At the MACE-MPA-0+D3(BJ) (machine-learned potential) level, GaAl3N4 (No. 6) (-1% biaxial strain in the (010) plane) shows a volume of 10.5 Å³ per atom.
According to PBE, TaFe3 (No. 225) has an elastic constant C12 of 174.4 GPa, an elastic constant C44 of 106.9 GPa, a largest spin moment on one atom of 2.593 μB, a Poisson's ratio (Hill average) of 0.326, a longitudinal speed of sound in a polycrystal of 5.360 km/s and a transverse speed of sound in a polycrystal of 2.721 km/s.
According to SevenNet-l3i5 (machine-learned potential), PbTiO2Te (No. 99) has an elastic constant C44 of 11.88 GPa, a Poisson's ratio (Hill average) of 0.355, a longitudinal speed of sound in a polycrystal of 3.745 km/s, a transverse speed of sound in a polycrystal of 1.773 km/s and an elastic Debye temperature of 218.6 K.
At the PBE0 level, Si2GeSn (Pmm2) (+3% biaxial strain in the (001) plane) (remark: doubtful: the step to a band edge, which was taken from another method's bands, may not hold here) shows a computed band gap of 1.28 eV.
According to PET-OMat-S (machine-learned potential), YAg2P2 (No. 139) (on the lattice of YNi2P2) has a lowest optical phonon at the zone centre (negative if imaginary) of 55.52 cm⁻¹.
At the PBEsol level, TiTaCN (No. 160) shows a density of states within about 0.2 eV of the Fermi level of 0.327 states/eV per atom and a mean Fermi velocity of 6.852 10⁵ m/s.
At the PBE level, W2TiVO8 (No. 71) (+1.2% biaxial strain in the (001) plane) (remark: not the ground state) shows a lattice constant a of 5.830 Å, a lattice constant b of 6.726 Å, a lattice constant c of 6.831 Å, a density of 7.372 g/cm³, a mean distance to the nearest neighbour of 1.975 Å and a shortest distance from V to its first shell of neighbours of 1.923 Å.
According to PBEsol, CaZrSi2 (No. 38) (+1% biaxial strain in the (001) plane) has a longest distance from Zr to its first shell of neighbours of 3.020 Å and a strain normal to the (001) plane of -0.495 %.
At the r2SCAN+rVV10 level, NbN (niobium nitride) (No. 216) (on the lattice of HfN) shows a computed band gap of 0.00 eV. Experimentally, unstrained NbN (phase not stated) has a band gap of 0 eV (a metal, no gap).
At the PBE+U level, Li5FeTi6O16 (No. 6) shows a lattice constant a of 5.938 Å, a lattice constant b of 5.964 Å, a lattice constant c of 8.439 Å and a β of the conventional cell of 90.50 °.
According to CHGNet 0.3.0 (machine-learned potential), RuVO4 (Cmmm) (remark: doubtful: it relaxed to a cell whose proportions differ from the given one's by over 8%) has a lowest optical phonon at the zone centre (negative if imaginary) of 80.55 cm⁻¹.
At the WC level, a sheet of GeSnSe4 (on the lattice of ZrSnSe4) shows a computed smallest direct gap of 0.547 eV.